| formula | space group | system | theory | result |
|---|---|---|---|---|
| hexagonal Na3Bi | P63/mmc | (0001) surface, 9.6 Å film | HSE06 | E_vac − E_CBM 2.54 eV |
| CuSe2 | Pnnm | (100) surface, 7.6 Å film | PBE | surface formation energy 0.39 J/m² |
| L21 LuAu₂In | - | point defect Pd(Au), 1 out of 16 | PBE | density of states within about 0.4 eV of the Fermi energy 0.390 states/eV per atom |
| TiPdSi₂(010) surface | P2₁/m, no. 11 | 7.0-Å-thick slab | PBEsol | surface formation energy 1.58 J/m² |